Simulation summary

Within GGA-PBE, intermetallic Mn₃Pt (No. 194) (ε = +4.5% along [11̄00], all other strain components zero) is found to have a total DOS at the Fermi energy of 0.517 states/eV per atom.

Ba2CuTe3 (P-6) was studied in GGA-PBE, where its total DOS at the Fermi energy equals 1.515 states/eV per atom.

CdCu3O4 (Pm) (+3.6% biaxial strain in the (001) plane, other dimensions held) was studied in r²SCAN, where its total DOS at the Fermi energy equals 0.667 states/eV per atom.

Within r²SCAN, cobalt boride (CoB) (No. 63) (uniaxially strained by +2.4% along [100]) is found to have a total DOS at the Fermi energy of 0.327 states/eV per atom, a Fermi velocity averaged over the Fermi surface of 3.232 10⁵ m/s, a ΔE vs. the undeformed cell of 3.942 meV atom⁻¹ and a uniaxial normal stress (compression negative) of 6.879 GPa.

Within GGA-PBEsol, zirconium nitride (Zr₃N) (No. 167) is found to have a total DOS at the Fermi energy of 0.825 states/eV per atom, a G_VRH of 69.21 GPa, a VRH Young's modulus of 178.6 GPa, an elastic stiffness constant C11 of 231.8 GPa, an elastic stiffness constant C12 of 95.95 GPa and an elastic stiffness constant C13 of 96.80 GPa.

Within PW91, HfVN2 (P-3m1) is found to have a total DOS at the Fermi energy of 0.471 states/eV per atom, a Fermi velocity averaged over the Fermi surface of 3.213 10⁵ m/s, a spin polarization near EF of 17.45 % and a largest local spin magnetic moment μ_spin of 0.921 Bohr magnetons.

Within r²SCAN, zirconium chloride (ZrCl) (No. 166) is found to have a total DOS at the Fermi energy of 0.256 states/eV per atom and a Fermi velocity averaged over the Fermi surface of 2.044 10⁵ m/s.

palladium platinum germanide (PdPtGe₂) (No. 99) (input structure in space group P4mm) was studied in GGA-PBE, where its total DOS at the Fermi energy equals 0.161 states/eV per atom and its Fermi velocity averaged over the Fermi surface equals 9.495 10⁵ m/s.

intermetallic Ru₃Rh₂Al₅ (No. 123) ((100) in-plane biaxial strain of -2%) was studied in vdW-DF-cx (remark: doubtful: the k-mesh, or the interpolation on it, may be too coarse), where its total DOS at the Fermi energy equals 0.555 states/eV per atom.

Within GGA-PBE, ordered W₀.₅Mo₀.₅O₂ (No. 65) (uniaxially strained by -0.75% along [010]) is found to have a total DOS at the Fermi energy of 0.307 states/eV per atom, a ΔE vs. the undeformed cell of 1.227 meV atom⁻¹ and a uniaxial normal stress (compression negative) of -4.554 GPa.

intermetallic ZrZn₂ (No. 227) (in the TaZn₂ lattice) was studied in r2SCAN+SOC, where its total DOS at the Fermi energy equals 1.279 states/eV per atom.

calcium cadmium oxide (CaCdO₂) (No. 123) was studied in GGA-PBE, where its total DOS at the Fermi energy equals 0.101 states/eV per atom.